Computed values

* LuFe2Ge2 (space group I4/mmm, no. 139): DFT-r2SCAN Fermi velocity (RMS average) 5.66 10⁵ m/s
* Ti2Mo2AlC3 MAX phase: DFT-r2SCAN Fermi velocity (RMS average) 3.19 10⁵ m/s
* UAl3C3 (space group P6_3/mmc, no. 194): DFT-r2SCAN Fermi velocity (RMS average) 3.87 10⁵ m/s
* Chevrel phase LiMo6Se8 (space group R-3): DFT-r2SCAN Fermi velocity (RMS average) 1.50 10⁵ m/s, maximum-to-minimum plasma frequency ratio 1.19
* RhGa3 (space group P4_2/mnm, no. 136): DFT-r2SCAN Fermi velocity (RMS average) 3.76 10⁵ m/s
* 1T-TaSe2: DFT-r2SCAN Fermi velocity (RMS average) 5.94 10⁵ m/s, r2SCAN mean in-plane plasma frequency ω_p,∥ 5.24 eV
* Y5Ru2 (space group C2/c, no. 15): DFT-r2SCAN Fermi velocity (RMS average) 2.02 10⁵ m/s, intermediate plasma frequency ω_p normalized to the smallest ω_p 1.2
* LuIrB2 (space group Pnma): DFT-r2SCAN Fermi velocity (RMS average) 3.26 10⁵ m/s
* Sr5Ge3 (space group I4/mcm, no. 140): DFT-r2SCAN Fermi velocity (RMS average) 2.44 10⁵ m/s, intermediate plasma frequency ω_p normalized to the smallest ω_p 2.2
* Li2IrGa (space group F-43m): DFT-r2SCAN Fermi velocity (RMS average) 9.23 10⁵ m/s
* Bi3S4 (space group P2_1/m, no. 11): DFT-r2SCAN Fermi velocity (RMS average) 7.63 10⁵ m/s, intermediate plasma frequency ω_p normalized to the smallest ω_p 3.6
* MgAu2Ga (space group P6_3/mmc, no. 194): DFT-r2SCAN Fermi velocity (RMS average) 11.69 10⁵ m/s